{"compound": "tetragonal Ba5Sr4", "space_group": "I4/mmm", "method": "GAM", "density of states N(E) averaged over approximately EF ± 0.2 eV [states/eV per atom]": 1.367}
{"compound": "tetragonal LiMgBN2", "space_group": "I-4m2", "system": "(1 0 0) slab, 3.8 Å film", "method": "DFT-PBEsol", "IP [eV]": 4.78}